NZP-type BaTi$_4$P$_6$O$_{24}$ by DFT-r2SCAN → occupation n_2p per O atom 5.0, occupied O 2p band center relative to the valence band maximum -2.71 eV
GaRu$_2$ScC (Cmcm) by DFT-r2SCAN → occupation n_4p per Ga atom 2.3, mean energy of the filled gallium 4p states measured from the Fermi level -3.07 eV, occupation n_2p per C atom 3.0, mean energy of the filled carbon 2p states measured from the Fermi level -4.86 eV